Computed values

When Ti5In3 intermetallic (P4/mmm) is calculated with r²SCAN (remark: the magnetic order is undecided), the magnetic moment per atom is 0.0 μB per atom.